Calculated properties

LiWO3 in R-3c | PBEsol | DOS within ~0.4 eV of E_F: 0.276 states/eV per atom
monoclinic Sn4Cu3Au in C2/m | r2SCAN | DOS within ~0.4 eV of E_F: 0.314 states/eV per atom
ZrMoS4 in P-6m2, As substituting for S (next to 3 Zr), 25% As | RPBE | DOS within ~0.4 eV of E_F: 0.280 states/eV per atom
Li3Au in Fm-3m, neutral Au vacancy, 32-atom cell | LDA | DOS within ~0.4 eV of E_F: 0.349 states/eV per atom